Computed values

SrAl$_{2}$HfO$_{6}$ (Imm2, orthorhombic), -4.5% strain along [100], no Poisson relaxation by PBE → average nearest-neighbor distance 1.955 Å, minimum distance from Sr to its nearest neighbors 2.302 Å, largest Sr–ligand distance in the first coordination shell 2.474 Å
Ga$_{5}$P$_{2}$As$_{3}$ (R3m, rhombohedral), fixed In$_{5}$P$_{2}$As$_{3}$ cell by PBE → average nearest-neighbor distance 2.608 Å, average nearest-neighbor distance at the 4-coordinate Ga site 2.640 Å
HfZrO4, sheet by r²SCAN → average nearest-neighbor distance 2.093 Å, distance between the outermost atomic planes 1.910 Å, lattice parameter along the a axis 3.244 Å, lattice constant b 5.619 Å, average nearest-neighbor distance at the 3-coordinate O site 2.102 Å
PtCoOSe (R3m), +2.25% uniaxial strain along [1-100], other dimensions held by PBE → average nearest-neighbor distance 2.082 Å, minimum distance from Pt to its nearest neighbors 1.999 Å, largest Pt–ligand distance in the first coordination shell 1.999 Å
YPS4 (I-4), on the lattice of InPS4 by PBE → average nearest-neighbor distance 2.161 Å, average nearest-neighbor distance at the 4-coordinate Y site 2.666 Å
Hf$_{3}$Zr$_{2}$O$_{10}$ (R$\bar{3}$m, rhombohedral), +4.5% biaxial strain parallel to (10$\bar{1}$0), zero out-of-plane strain by PBEsol → average nearest-neighbor distance 2.204 Å, minimum distance from O to its nearest neighbors 2.195 Å, largest O–ligand distance in the first coordination shell 2.306 Å
copper(II) iodide, free-standing 2D crystal by PBEsol → average nearest-neighbor distance 2.731 Å, distance between the outermost atomic planes 3.193 Å, lattice parameter along the a axis 3.837 Å, average nearest-neighbor distance at the 6-coordinate Cu site 2.731 Å
lutetium oxychloride (P4/nmm, tetragonal), fixed LaOCl cell by LDA → average nearest-neighbor distance 2.547 Å, average nearest-neighbor distance at the 4-coordinate Lu site 2.244 Å
CdZnSi$_{2}$S$_{6}$ (R3, rhombohedral), applied [11$\bar{2}$0]–[1$\bar{1}$00] shear of +2.25% by PBEsol → average nearest-neighbor distance 2.276 Å, minimum distance from Cd to its nearest neighbors 2.533 Å, largest Cd–ligand distance in the first coordination shell 2.539 Å
In$_{2}$Ge$_{2}$O$_{5}$ (P$\bar{3}$m1, trigonal), fixed Sc$_{2}$Ge$_{2}$O$_{5}$ cell by rev-vdW-DF2 → average nearest-neighbor distance 2.228 Å, average nearest-neighbor distance at the 3-coordinate In site 2.064 Å
LaFeO3 (Pm-3m), on the lattice of SrFeO3 by PBEsol → average nearest-neighbor distance 2.055 Å, average nearest-neighbor distance at the 12-coordinate La site 2.684 Å
Ba$_{3}$SrNb$_{2}$O$_{9}$ (P$\bar{3}$m1, trigonal), applied [1$\bar{1}$00]–[11$\bar{2}$0] shear of +6.75% by PBE → average nearest-neighbor distance 2.162 Å, minimum distance from Ba to its nearest neighbors 2.770 Å
Al2PN (P-4m2), on the lattice of Ga2PN by PBE → average nearest-neighbor distance 2.117 Å, average nearest-neighbor distance at the 4-coordinate Al site 2.191 Å
NbW3TiN5 (P3m1), on the lattice of NbW3CrN5 by PBE → average nearest-neighbor distance 2.159 Å, average nearest-neighbor distance at the 6-coordinate Ti site 2.171 Å
CrV$_{3}$O$_{6}$ (R3m, rhombohedral), fixed TiV$_{3}$O$_{6}$ cell by PBE (remark: doubtful) → average nearest-neighbor distance 1.767 Å, average nearest-neighbor distance at the 3-coordinate Cr site 1.826 Å
GaAlSb$_{2}$ (R3m, rhombohedral), -4.5% strain along [11$\bar{2}$0], no Poisson relaxation by PBEsol → average nearest-neighbor distance 2.608 Å, minimum distance from Al to its nearest neighbors 2.612 Å, largest Al–ligand distance in the first coordination shell 2.647 Å